DFT results

At the B2GP-PLYP-D3(BJ)//ωB97X-D3(BJ) level, the gas-phase dissociative ionization e⁻ + SnH(OMe) → SnH + OCH3⁺ (rearranged) + 2 e⁻ (remark: not checked against measurements) shows a thermochemical threshold at 0 K of 10.50 eV.
At the transition-state theory on optB88-vdW//r2SCAN+rVV10 level, the reaction [C6H6N]* + Ru(tmm)(CO)3 → [C6H6N]Ru(tmm)(CO)2* + CO (Ru(tmm)(CO)3 = tricarbonyl(trimethylenemethane)ruthenium) at a full inhibitor layer of aniline (bound by aniline + OH* → C6H6N* + H2O; 4.5 per nm²) on amorphous Al2O3 with 7.2 OH per nm² (1.11 nm² cell, gas at 10 Pa) (remark: not checked against measurements; from a constrained structure, not a true saddle; one patch of a glass that a learned potential made; the slab has a lower form; with estimated vibrations) shows a decadic logarithm of the rate coefficient in s⁻¹ for reaction out of the adsorbed state at 250 °C of -55.4.